Computed values

Compound; System; Method; Remark; out-of-plane polarization at the film center normalized to the bulk value [%]
short-circuited TiN(111)/AlN(0001)/TiN(111) capacitor with a wurtzite film and Ti-terminated electrodes; 8 cation planes thick, rock-salt TiN strained to fit the film, abrupt single-domain model, with 2/3 N added for each outermost cation at its top interface, polarized toward the top interface; r2SCAN+rVV10; not checked against measurements; 102
short-circuited TiN(111)/Al0.67Sc0.33N(0001)/TiN(111) capacitor with a wurtzite film and Ti-terminated electrodes; 8 cation planes thick, ordered alloy with zigzag chains of the rarer cation, rock-salt TiN strained to fit the film, single domain, with Y in place of all the outermost cations at its top interface, polarized toward the top interface; r2SCAN+rVV10; "not checked against measurements; the electrode is strained by up to 5.6%; an interface reacted"; 103
ferroelectric Pca2_1 Hf0.5Zr0.5O2(111) film sandwiched between Ru(0001) electrodes under short-circuit conditions; 6 cation planes thick, ordered alloy, hcp Ru strained to fit the film, abrupt single-domain model, polarization counted from cubic fluorite, with Pt in place of the metal of the electrode's first plane at its top interface, polarized away from the top interface; r2SCAN+rVV10; not checked against measurements; 91
ferroelectric Pca2_1 Hf0.5Zr0.5O2(001) film sandwiched between Mo(110) electrodes under short-circuit conditions; 8 cation planes thick, ordered alloy, bcc Mo strained to fit the film, abrupt single-domain model, polarization counted from cubic fluorite, with Sc in place of all the outermost cations and 1/2 O removed for each outermost cation at its top interface, polarized toward the top interface; r2SCAN+rVV10; "not checked against measurements; the film became distorted at an interface"; 86
RuAl/Hf0.5Zr0.5O2/RuAl capacitor (polar Pca2_1 (001) film, (110) electrodes, short-circuited); 8 cation planes thick, ordered alloy, CsCl-type RuAl strained to fit the film, abrupt single-domain model, polarization counted from cubic fluorite, with 1/2 O added for each outermost cation at its top interface, polarized away from the top interface; r2SCAN+rVV10; not checked against measurements; 100
shorted capacitor of wurtzite Al0.67Sc0.33N (0001) on Pt(111) and under Nb-ended NbN(111); 8 cation planes thick, ordered alloy with zigzag chains of the rarer cation, fcc Pt and rock-salt NbN strained to fit the film, abrupt single-domain model, polarized toward the top interface; r2SCAN+rVV10; "not checked against measurements; the top electrode is strained by up to 5.0%; a band edge is near the Fermi level in r2SCAN+rVV10, so carriers may spill into the film"; 90
TiC(001)/P4mm-PbZr0.5Ti0.5O3(001)/TiC(001) capacitor under short-circuit boundary conditions; 16 cation planes thick, ending in (Zr,Ti)O2 below and PbO above, ordered alloy, rock-salt TiC strained to fit the film, abrupt single-domain model, polarized toward the top interface; r2SCAN+rVV10; "not checked against measurements; the electrode is strained by up to 7.7%; carriers spilled into the film in r2SCAN+rVV10, so barriers and fields reflect a pinned band edge, not the interface"; 90